DFT results

compound & space group & functional & magnetic moment [μB per atom] \\
\hline
CrO₄S & C2/c & mBEEF & 0.67 \\
Bi₂CoO₆ & P3̄1m & optPBE-vdW & 0.35 \\